{"formula": "orthorhombic RbYMnTe₃", "sg": "Cmcm, no. 63", "xc": "r2SCAN+rVV10 shifted to the HSE06 gap", "refractive index at 589 nm (along a)": 2.95, "refractive index at 589 nm (along b)": 2.59, "refractive index at 589 nm (along c)": 3.01}
{"formula": "monoclinic Cs₃Ce₂YSe₆", "sg": "C2/m, no. 12", "xc": "r2SCAN+rVV10 shifted to the HSE06 gap", "refractive index at 589 nm (perpendicular to the ab plane)": 2.08, "refractive index at 589 nm (along b)": 2.15, "refractive index at 589 nm (along a)": 2.15}